rev-vdW-DF2//r²SCAN+rVV10 predicts that the removal of one surface atom as ZrCl4(g) on (-111) surface of monoclinic ZrO2, bare at first, then loaded with 6.8 HCl per nm² (1.33 nm² surface cell) (remark: not checked against measurements; a rebuilt layer, which a real surface needn't reach; an upper bound) has a removal energy (at the easiest site found, with any ligands taken from the surface) of 4.45 eV.
r²SCAN+rVV10 gives the removal of one surface atom as H2O(g) on initially clean rutile TiO2(110) with 2.6 adsorbed HBr molecules per nm² (1.15 nm² surface cell) (remark: not checked against measurements; an upper bound; sensitive to the slab's thickness) a removal energy (at the easiest site found, with any ligands taken from the surface) of 2.31 eV.
RPBE//r²SCAN+rVV10 gives the removal of one surface atom as PtCl4(g) on Cl-covered Pt(111) at a coverage of 11.2 Cl atoms/nm², starting from the clean surface (0.80 nm² surface cell) (remark: not checked against measurements; a rebuilt layer, which a real surface needn't reach; an upper bound) a removal energy (at the easiest site found, with any ligands taken from the surface) of 0.71 eV.
RPBE//r²SCAN+rVV10 gives the removal of one surface atom as Al(g) on I-covered Al(111) at a coverage of 1.2 I atoms/nm², starting from the clean surface (0.83 nm² surface cell) (remark: not checked against measurements; an upper bound) a removal energy (at the easiest site found, with any ligands taken from the surface) of 3.52 eV.
rev-vdW-DF2//r²SCAN+rVV10 gives the removal of one surface atom as SiCl(g) on HCl adsorbed on clean Si(100)-p(2×2) with tilted dimers, 1.7 molecules nm⁻² (1.18 nm² surface cell) (remark: not checked against measurements; an upper bound) a removal energy (at the easiest site found, with any ligands taken from the surface) of 5.57 eV.
RPBE//r²SCAN+rVV10 predicts that the removal of one surface atom as AlF3(g) on initially bare AlN(10-10), after adsorbing 4.3 HF per nm² (0.93 nm² cell) (remark: not checked against measurements; an upper bound) has a removal energy (at the easiest site found, with any ligands taken from the surface) of 5.99 eV.
r²SCAN+rVV10 gives the removal of one surface atom as NO(g) on initially bare TiN(100), after adsorbing 8.4 O per nm² (0.71 nm² cell) (remark: not checked against measurements; a rebuilt layer, which a real surface needn't reach; an upper bound; the slab may be too thin) a removal energy (at the easiest site found, with any ligands taken from the surface) of 5.25 eV.
rev-vdW-DF2//r²SCAN+rVV10 predicts that the removal of one surface atom as Cu(g) on N-covered Cu(110) at a coverage of 16.7 N atoms/nm², starting from the clean surface (0.72 nm² surface cell) (remark: not checked against measurements; a rebuilt layer, which a real surface needn't reach; an upper bound; the slab may be too thin) has a removal energy (at the easiest site found, with any ligands taken from the surface) of 4.29 eV.
r²SCAN+rVV10 predicts that the removal of one surface atom as GaF3(g) on F-substituted β-Ga2O3(010) (rearranged, initially clean, 10.2 O replaced per nm², 2 F per replaced O) (1.37 nm² surface cell) (remark: not checked against measurements; a rebuilt layer, which a real surface needn't reach; an upper bound) has a removal energy (at the easiest site found, with any ligands taken from the surface) of 2.90 eV.
HSE06//r²SCAN+rVV10 predicts that the removal of one surface atom as ZnF2(g) on rearranged OH-terminated amorphous InGaZnO4 with 5.2 OH/nm² replaced by F (1.16 nm² surface cell) (remark: not checked against measurements; an upper bound; one patch of a glass that a learned potential made) has a removal energy (at the easiest site found, with any ligands taken from the surface) of 4.11 eV.
HSE06//r²SCAN+rVV10 predicts that the removal of one surface atom as SiF4(g) on initially bare Si0.5Ge0.5(100), with buckled dimers (p(2×2)), after adsorbing 4.9 F per nm² (1.23 nm² surface cell) (remark: not checked against measurements; a rebuilt layer, which a real surface needn't reach; an upper bound; one random arrangement of the alloy) has a removal energy (at the easiest site found, with any ligands taken from the surface) of 1.74 eV.
HSE06//r²SCAN+rVV10 gives the removal of one surface atom as HfBr4(g) on initially bare m-HfO2(-111) after substitution of 3.1 O/nm² by 2 Br per O removed (1.31 nm² surface cell) (remark: not checked against measurements; an upper bound) a removal energy (at the easiest site found, with any ligands taken from the surface) of 4.22 eV.
rev-vdW-DF2//r²SCAN+rVV10 predicts that the removal of one surface atom as GeF2(g) on F adsorbed on clean Ge(100)-p(2×2) with tilted dimers, 6.3 atoms/nm² (1.28 nm² surface cell) (remark: not checked against measurements; an upper bound) has a removal energy (at the easiest site found, with any ligands taken from the surface) of 1.84 eV.
rev-vdW-DF2//r²SCAN+rVV10 predicts that the removal of one surface atom as InBr3(g) on initially bare C-type (bixbyite) In2O3(111) after 2-for-1 substitution of Br for O at 3.4 O sites per square nanometer (1.78 nm² surface cell) (remark: not checked against measurements; a rebuilt layer, which a real surface needn't reach; an upper bound) has a removal energy (at the easiest site found, with any ligands taken from the surface) of 1.93 eV.
rev-vdW-DF2//r²SCAN+rVV10 gives the removal of one surface atom as SiF4(g) on rearranged configuration of F-bearing a-SiO2 after HF adsorption at 0.7 molecules/nm² (1.45 nm² surface cell) (remark: not checked against measurements; a rebuilt layer, which a real surface needn't reach; an upper bound; one patch of a glass that a learned potential made) a removal energy (at the easiest site found, with any ligands taken from the surface) of 5.98 eV.